Simulation summary

Crystal  Space group  System  Functional  Remark  Result
polar orthorhombic (Pca21) ZrO2 with Mg on 6.25% of the cation sites and compensating vacancies on 3.12% of the O sites  -  (001) film at +2% biaxial strain, one quasi-random Zr30Mg2O62 cell, uniform polarization reversal with oxygen crossing the cation planes, through Pbcm  DFT (PBEsol)  the same calculation in r2SCAN+rVV10 missed its lab check; includes an atom's hop to another site; real films switch at far lower fields  homogeneous-switching coercive field from the path's steepest slope, forward 15.4 MV/cm; intrinsic coercive field from max. dE/dP along the path, backward switching 15.8 MV/cm
C-type Y2O3  -  complex formed by Al incorporated on the Y sublattice and an O interstitial, charge state -2, C1 symmetry  PBEsol at r2SCAN's lattice  -  mean Al–O distance (defect Al to 3 O neighbours) 1.793 Å; d_min(O–Al) at the defect 1.760 Å
O vacancy with added H near the interface of amorphous SiO2 on β-Ga2O3(-201)  -  β-Ga2O3, d = 1.0 Å from interface 1  hybrid DFT (HSE06)  one site in one model; the passivant doesn't stay bonded at the defect; an unsure charge correction; its depth differs with its charge; not checked against measurements  passivation reaction energy (negative if exothermic) exchanging atoms with H2 molecules (Fermi level at mid-gap of β-Ga2O3) -1.22 eV
SiO2(101) (α-cristobalite, single SiOH: 4.9 nm⁻²)  -  C atom (in C2H5OSb; bonded to 3 H and C) of the adsorbed product of the step O-Sb(OEt)2* + H → O-Sb(OEt)* + EtOH (earlier: Sb(OEt)3 binds at O-H and loses OEt as EtOH), surface coverage 0.61 nm⁻²  PBEsol ΔSCF on r2SCAN+rVV10 geometries  its lab check passed, but had no case like this; the product may have lower forms; less sure, as electrons probably drifted into a level that the hole pulls down  binding energy Eb of the carbon 1s level with respect to the vacuum level of the surface without adsorbates (calibrated to one measured line) 290.01 eV
SiH3Cl* dissociating into SiH2Cl* and H* on Ni/Si-terminated NiSi (111) precovered with 1.9 1-dimethylamino-2-propoxide per square nanometre  -  1.54 nm² cell, dmap: 1-dimethylamino-2-propoxide  harmonic transition-state theory on optB88-vdW//rev-vdW-DF2  the same calculation in rev-vdW-DF2 missed its lab check on clean surfaces' barriers; the layer has a lower arrangement that the search missed  lg(k_fwd/s⁻¹) at 200 °C 11.4; lg(k_fwd/s⁻¹) at 300 °C 11.6; lg(k_fwd/s⁻¹) at 400 °C 11.7; log₁₀ of the reaction probability per gas-surface collision at 300 °C, without blocking by the layer 0.0
As2Se3  C2/m  Pd in an interstitial position  r2SCAN+rVV10 with HSE06 band edges  a lower state may be missing; this method missed its lab check on levels  zero-phonon line for electron capture in charge state +2 0.79 eV; lattice relaxation energy for electron capture by the +2 charge state 0.13 eV; ⟨ħω⟩ (e⁻ capture, initial q = +2) 17 meV; Huang–Rhys factor S (lower bound, electron capture, q = +2) 7.7; classical barrier for nonradiative electron capture in the +2 charge state 0.87 eV; luminescence band width at 300 K for capture of an electron by the defect with charge +2 0.19 eV
baddeleyite (ZrO2)  -  complex formed by Ge incorporated on the Zr sublattice and Nb incorporated on the Zr sublattice, charge -2, spin 1/2, about C1 symmetry, nucleus: Ge with 3 O at 1.95 to 2.02 Å, part of the defect, 3.09 Å from the atom with the most spin  DD-PBE0 on HSE06 geometries  the isotropic part lacks core polarization  isotropic component of the germanium-73 hyperfine tensor 4.49 MHz; uniaxial part (A∥ − A_iso)/2 of the Ge-73 hyperfine tensor -0.30 MHz
reaction 5 Ti(CH3)2Cp2(g) + 6 SiH3Cl(g) → Ti5Si3(s) + 10 CpH(g) + 3 SiH2Cl2(g) + 5 C2H4(g) + 6 H2(g)  -  -  r2SCAN+rVV10//rev-vdW-DF2  this method missed its lab check, putting depositions too far uphill  ΔEel for the reaction 9.56 eV; reaction free energy ΔG(T = 200 °C, pi = 1 bar for each gas) 0.04 eV; reaction free energy ΔG(T = 300 °C, pi = 1 bar for each gas) -1.79 eV; reaction free energy ΔG(T = 400 °C, pi = 1 bar for each gas) -3.58 eV
amorphous In2O3  -  O atom (bonded to 3 In; 2.80 Å from the defect) at interstitial H (charge -1; as a hydroxyl; nearest metals In at 2.6 Å, In at 2.7 Å, In at 2.7 Å, In at 2.9 Å and In at 3.5 Å)  DFT (r2SCAN)  such values missed their lab check; a learned potential made the glass; it may ionize in a larger cell; metals trap two of the electrons, and in HSE06 such forms are almost never as stable as charge +1; includes a lasting rearrangement of the glass  ¹⁷O quadrupolar coupling constant C_Q -4.37 MHz; ηQ 0.77
wurtzite ZnO(10-10) face after fluorination to 11.9 F atoms per nm²  -  Ta atom (in Cl4Ta; bonded to 4 Cl, and to O and F of the surface) of reacted TaCl5 (split into Cl4Ta (on F, O and Zn) and Cl (on Zn)), surface coverage 0.75 nm⁻²  r2SCAN+rVV10  the surface is metastable, as it has a lower form; other products may be lower  shortest Ta–Cl bond 2.27 Å; maximum Ta–Cl bond length 2.59 Å; Ta–O(surf) bond length 1.87 Å; Ta–F(surf) bond length 1.96 Å; height relative to the topmost heavy atom of the surface before adsorption 0.2 Å
clean (110) surface of tungsten  -  band of the symmetric C-H stretch of CH3 bonded to Si (one mode per cell) at the reacting site after the step SiMe3(NMe2) → SiMe3* + NMe2*, 1.1 nm² supercell  rev-vdW-DF2  such values missed their lab check in r2SCAN+rVV10; the product may have lower forms  ν̃_harm 2908 cm-1
a-Si3N4 surface at coverages of 4.3 nm⁻² for NH2 and 4.3 nm⁻² for NH  -  etch step (*N)SiF3 + HCl(g) → *NH + SiClF3(g) (HCl breaking the last Si-N back bond; once the site has reacted with 2 HF), initial coordination shell of the reacting Si: 3 F at 1.57, 1.58 and 1.59 Å plus 1 N at 1.68 Å, scissile bond 1.68 Å, supercell area 1.16 nm²  r2SCAN+rVV10  not checked against measurements; a proton is already shared or passed in the adsorbed state; one patch of a glass that a learned potential made; one site of one small amorphous model; the reference surface relaxed to a lower form; the surface is metastable, as it has a lower form  adsorption energy E_ads before reaction (negative = exothermic) -1.10 eV
P replacing Mo at the (103)[010] STGB in C11b MoSi2  -  solute coverage of one atom per 0.99 nm²  DFT (r2SCAN)  not checked against measurements  min E_seg vs. substitutional solute in bulk MoSi2 (E_seg < 0: segregation favored) -1.40 eV
AlAs  -  complex formed by Be incorporated on the Al sublattice and Si incorporated on the Al sublattice, charge 0, atom: Be with 4 As at 2.29 to 2.35 Å, part of the defect  DFT (r2SCAN)  -  ground-state partial charge on beryllium from Bader analysis 1.53 e
a-In–Ga–Zn–O with cation ratio In:Ga:Zn = 2:1:1  -  metal atom (of those within 4 Å) whose 1s level changes most at interstitial H (charge +1)  HSE06 on r2SCAN geometries  such values missed their lab check; a learned potential made the glass; some sites include a lasting rearrangement of the glass  gallium-71 quadrupolar coupling magnitude C_Q averaged across 7 sites where the atom is gallium 20.2 MHz; smallest magnitude of the ⁷¹Ga quadrupole coupling constant C_Q over 7 sites where the metal is Ga 15.6 MHz; highest gallium-71 quadrupolar coupling magnitude C_Q across 7 sites where the atom is gallium 26.1 MHz; std. dev. (1σ) of abs(C_Q) for ⁷¹Ga over 7 sites where the atom is Ga 4.0 MHz
hexagonal La2O3  P-3m1  complex formed by Ge incorporated on the La sublattice and N incorporated on the O sublattice, charge +3, spin 1/2, on the O site with 4 La at a mean 2.39 Å, about C1 symmetry, nucleus: Ge with 3 O at 1.75 to 1.77 Å and 1 N at 1.91 Å, part of the defect, 1.91 Å from the atom with the most spin  hybrid DFT (HSE06)  the isotropic part lacks core polarization  isotropic component of the germanium-73 hyperfine tensor 17.3 MHz; uniaxial part (A∥ − A_iso)/2 of the Ge-73 hyperfine tensor 0.61 MHz
α-Al2O3  R-3c  Pt in an interstitial position, charge -1, spin 1/2, about C1 symmetry, nucleus: Al with 5 O at 1.79 to 2.07 Å, 2.31 Å from the atom with the most spin  PBEsol on HSE06 geometries  this charge is never the stable one  ²⁷Al quadrupolar coupling constant -11.2 MHz; local spin population from Voronoi analysis 0.039 electrons
a-In–Ga–Zn–O with cation ratio In:Ga:Zn = 1:2:1  -  O atom (bonded to 1 In, 1 Ga and 1 Zn; 3.65 Å from the defect) at an O vacancy with one H 3.3 Å away (charge -1; as H on metal; the missing O was bonded to 2 Ga and 1 Zn; the metals nearest to the vacant site are In at 1.5 Å, Ga at 1.8 Å, Zn at 2.1 Å, In at 3.2 Å and Ga at 3.3 Å)  DFT (r2SCAN)  such values missed their lab check; a learned potential made the glass; metals trap two of the electrons, and in HSE06 such forms are almost never as stable as charge +1  ¹⁷O quadrupolar coupling constant C_Q 5.51 MHz; ηQ 0.06
PH3 on clean Ni(100)  -  adsorbed without dissociation, 1.04/nm²  r2SCAN+rVV10  this method missed its lab check; at best metastable, as a reacted form is lower in r2SCAN+rVV10  E_ads (negative for stable adsorption) -1.70 eV
GaSb  F-43m  Sb primary knock-on atom (PKA), PKA coordinated by 4 Ga, 144-atom supercell, 0 K, recoil about 3° off [110] and 33° from the direction to a bonded neighbor, impact parameter 0.2 Å with the Sb atom 4.3 Å ahead, single trajectory, PKA energy 15.7 eV  r2SCAN molecular dynamics  -  potential energy relative to the perfect crystal at 864.79 fs 6.84 eV; potential energy relative to the perfect crystal at 1292.29 fs 6.49 eV
bare GaN(10-10)  -  Co atom (bonded to 7 C, and to Ga of the surface) of intact adsorbed CoCp(CO)2, coverage 1.01 per nm²  PBEsol ΔSCF on r2SCAN+rVV10 geometries  not checked against measurements; less sure for a transition metal in a compound  core-level Co 2p3/2 binding-energy shift relative to Co bonded to 7 C in gaseous CoCp(CO)2 -1.02 eV
the reaction Al(CH3CH(CH2)CH3)I* → AlI* + CH3CH(CH2)CH3* on Al/Cu-terminated η2-CuAl(001) (axes b < c < a)  -  -  r2SCAN+rVV10//rev-vdW-DF2  the same calculation in rev-vdW-DF2 missed its lab check  activation energy from the adsorbed reactant 0.65 eV
vapor-phase protonolysis of Al(CH3CH(CH3)O)(CH3)I with HI, yielding Al(CH3CH(CH3)O)I2 + CH4  -  -  transition-state theory with Eckart tunneling on CCSD(T)//ωB97X-D3(BJ)  the same calculation in ωB97M-V missed its lab check on rates; its basis overbinds saddles with such heavy atoms, so the barrier is probably too low  log10 of the high-pressure-limit rate constant (cm³ molecule⁻¹ s⁻¹) at 100 °C -18.8; log10 of the high-pressure-limit rate constant (cm³ molecule⁻¹ s⁻¹) at 200 °C -17.9; log10 of the high-pressure-limit rate constant (cm³ molecule⁻¹ s⁻¹) at 300 °C -17.2; log10 of the high-pressure-limit rate constant (cm³ molecule⁻¹ s⁻¹) at 400 °C -16.7
near-interfacial V_O defect with one F atom added, a-Al2O3 on a-SiO2  -  a-Al2O3 side of interface 1, d = 2.1 Å  hybrid DFT (HSE06)  one site in one model; the glass itself may hold the carrier; includes a wider rearrangement of the stack; this method missed its lab check  +1/-1 trap level above the valence band edge of amorphous Al2O3 4.61 eV